compound & system & theory & remark & result \\
\hline
reaction Ir(EtCp)(cod)* → Ir(cyclo[CCH2CH2CHCHCH2CH2CH])(EtCp)* + H* on Ir(111) precovered with 3.7 NH per nm² & 1.61 nm² cell, cod: 1,5-cyclooctadiene & r²SCAN+rVV10//rev-vdW-DF2 & the same calculation in rev-vdW-DF2 missed its lab check on clean surfaces' barriers; the search may have missed a lower arrangement of the layer & activation barrier relative to the adsorbed reactant 0.53 eV \\
the reaction cyclo[CH2CH2CH2CH2CHCH]* → cyclo[CH2CH2CH2CHCHCH]* + H* on Mo(110) & - & r²SCAN+rVV10//rev-vdW-DF2 & the same calculation in rev-vdW-DF2 missed its lab check & activation barrier relative to the adsorbed reactant 0.24 eV; transition-state energy referenced to the vapor-phase reactant -1.77 eV \\